DFT results

Compound, Space group, Functional, Remark, E_form [eV/atom], observed
Ti6CoCu5, Cmm2, optPBE-vdW, doubtful: it includes the strain energy of another functional's geometry, -0.1, -
Ti2Ni, Cmcm, r2SCAN meta-GGA, -, -0.3, Ti2Ni (Fd-3m): formation enthalpy = -80.4 kJ/mol (298 K)